Simulation summary

formula  space group  system  theory  remark  result  expt.
(110)-oriented cubic potassium fluorosilicate surface  Fm-3m  8.8 Å film  r2SCAN  -  electron affinity χ 1.08 eV  -
(11-20)-oriented PbSnSb2 surface  P-6m2  7.7 Å film  PBE  -  vacuum work function 4.23 eV  -
(010)-oriented ordered Hf1.5Ti0.5N surface  Amm2  11.2 Å film  PBEsol  -  density of states within about 0.2 eV of the Fermi energy 0.760 states/eV per atom  -
AuSbTe2  R3m  -  PBE  -  density of states within about 0.4 eV of the Fermi energy 0.594 states/eV per atom  -
(110)-oriented 3C-silicon carbide surface  F-43m  10.8 Å film, hydrogen-capped  PBEsol  -  distance between the slab's top and bottom atomic planes, not counting H 9.219 Å; smallest separation between two non-hydrogen atoms 1.868 Å  -
TaMoSe2S2  -  2D slab  PBEsol  doubtful  vacuum work function 5.63 eV  -
Cu2WP2Cl2  -  neutral missing P atom in a sheet, 28-atom cell  r2SCAN+rVV10  -  total spin moment per cell 1 Bohr magnetons; maximum atom-resolved spin moment 0.306 Bohr magnetons  -
SrHBr (strontium hydride bromide)  P4/nmm  S incorporated on the Br sublattice, 1 in 16  r2SCAN  -  a-axis lattice constant 4.218 Å; c-axis length 7.332 Å; mean distance between the dopant and its 9 nearest neighbours 3.102 Å; lattice volume change on a per-atom basis -0.269 %  -
PbRuO4  P-421m  -  MACE-MPA-0 (machine-learned potential)  -  elastic stiffness c44 9.42 GPa  -
GeC5  P3m1  -  PBEsol  -  V/N 7.7 Å³/atom  -
Rb2SnF6  P-3m1  (10-10) surface, 5.4 Å film  PBEsol  -  valence band maximum below the vacuum level 6.83 eV  -
Ir2PtCoSi4  Pm  -  PBEsol  -  calculated electronic band gap 0.00 eV  -
ordered Na0.5Li0.5Pt2  F-43m  neutral missing Na atom, 24-atom cell  revPBE  doubtful  density of states within about 0.4 eV of the Fermi energy 0.486 states/eV per atom  -
titania(B)  C2/m  -  r2SCAN  -  calculated electronic band gap 3.20 eV  band gap 3.0 eV (TiO2 (B), n-type)
CaC2-type barium peroxide  -  -  r2SCAN  -  formation enthalpy -2.09 eV/atom  formation enthalpy -151 kcal/mol
GeBi2S2Te2  R3m  sheet, 1 layer  rev-vdW-DF2  -  mean distance to the closest neighbouring atom 2.874 Å; thickness between the outermost atoms 10.68 Å; a-axis lattice constant 4.130 Å  -
RhAl (rhodium aluminide)  -  (110) slab, about 8 Å thick, with Fe for the outermost Al  PBE  -  vacuum work function 4.82 eV  -
InGaSb2  Pmn21  (100) surface, 8.9 Å film  PBEsol  -  calculated electronic band gap 0.95 eV  bulk Ga0.5In0.5Sb (alloy, F-43m): band gap 0.43 eV
CuHg3S4  Pmm2  -  PET-MAD-S 1.6 (machine-learned potential)  -  Hill shear modulus 15.10 GPa; Young's modulus (Voigt–Reuss–Hill average) 41.75 GPa  -
ZrO2  -  (101) film, about 15 Å thick  PBEsol  -  a-axis lattice constant 3.584 Å; b lattice parameter 6.297 Å; mean distance to the closest neighbouring atom 2.070 Å; thickness between the outermost atoms 13.39 Å  -
SnPb5S4Se2  P2/m  neutral S-on-Pb antisite (site 3 of 3), 24-atom cell, from the pure elements  r2SCAN+rVV10  -  defect formation enthalpy ΔH_f 2.99 eV  -
(110)-oriented TaWMo2 surface  Fm-3m  4.5 Å film  PW91  doubtful: it includes the strain energy of another functional's geometry  specific surface energy 2.86 J m⁻²  -
TiNbCo4  F-43m  Ni incorporated on the Co sublattice, 1 in 16  LDA  -  density of states within about 0.4 eV of the Fermi energy 1.388 states/eV per atom  -
ZrSnS4  P2/m  -  PBE+D3(BJ)  -  mean interlayer spacing ⟨d⟩ 5.711 Å  -